Simulation summary

HfY2O5 in Cmcm, temperature: 300, grain: 20, mass of: Y, mass: 27.0 by Boltzmann equation in the hybrid HSE06, with Y's mass set to 27 -> off-diagonal share of the phonon thermal conductivity at 300 K in an HSE06 BTE calculation with the mass of one atomic species changed 3.75 %, 4ph share of the total scattering rate of heat-carrying phonons at 300 K (HSE06 phonon BTE, mass substitution on one element) 5.4 %, κL-weighted median phonon MFP at 300 K (HSE06 BTE, one element's atomic mass modified) 70.5 nm, a-axis phonon thermal conductivity κph at T = 300 K from HSE06 Boltzmann transport with one element's mass artificially changed 13.40 W m-1 K-1, BTE-calculated LTC along the b axis at 300 K using the HSE06 hybrid functional with one element assigned a different mass 8.22 W m-1 K-1, lattice thermal conductivity along the c axis at 300 K (BTE, HSE06) with the atomic mass of one element altered 12.59 W m-1 K-1
AgCo4GaSe8 in F-43m, temperature: 300, mass of: Ag, mass: 63.5 by Boltzmann equation in the hybrid HSE06, with Ag's mass set to 63.5 -> off-diagonal share of the phonon thermal conductivity at 300 K in an HSE06 BTE calculation with the mass of one atomic species changed 2.30 %, 4ph share of the total scattering rate of heat-carrying phonons at 300 K (HSE06 phonon BTE, mass substitution on one element) 3.7 %, κL-weighted median phonon MFP at 300 K (HSE06 BTE, one element's atomic mass modified) 149.9 nm, a-axis phonon thermal conductivity κph at T = 300 K from HSE06 Boltzmann transport with one element's mass artificially changed 10.50 W m-1 K-1, BTE-calculated LTC along the b axis at 300 K using the HSE06 hybrid functional with one element assigned a different mass 10.50 W m-1 K-1, lattice thermal conductivity along the c axis at 300 K (BTE, HSE06) with the atomic mass of one element altered 10.50 W m-1 K-1